DFT results

compound, case, theory, remark, lower bound on the base-10 logarithm of the uptake rate on Co(0001) relative to SiO2 at 250 °C, upper limit of log10(R_Co(0001)/R_SiO2) for uptake at 250 °C
bare Co(0001) vs. a-SiO2 (4.1 OH/nm²), "initial uptake of (ethylcyclopentadienyl)(pyrrolyl)ruthenium with no inhibitor, precursor at 10 Pa", transition-state theory on optB88-vdW//r2SCAN+rVV10 (no better than guessing on published processes), "r2SCAN+rVV10 missed its lab check on sticking probabilities; first steps on ideal surfaces, not a film's selectivity; one patch of a glass that a learned potential made; the limits are for a further step that takes 1 s or no time; the slab has a lower form; this approach missed its lab check on selectivity; uptake on Co(0001) may be too high; uptake on SiO2 is rough", 0.0, 2.4